DFT results

HSEsol gives trigonal Ba2CaRuFe2O9 in P-3m1, #164 (remark: doubtful: it includes the strain energy of another functional's geometry) an energy of mixing from Ba3RuFe2O9 and Ca3RuFe2O9 in the P-3m1 structure of 8.968 meV/atom.
HSEsol predicts that trigonal BaCa2RuFe2O9 in P3m1, #156 (remark: doubtful: it includes the strain energy of another functional's geometry) has an energy of mixing from Ba3RuFe2O9 and Ca3RuFe2O9 in the P-3m1 structure of 5.927 meV/atom.